Simulation summary

Within DFT (PBE), Cd6Zn4S6TeSe3 in P1 (remark: doubtful: it includes the strain energy of another functional's geometry) is found to have an energy of mixing from Cd3Zn2S3Se2 and Cd3Zn2S3Te2 in the Cm structure of 0.549 meV/atom.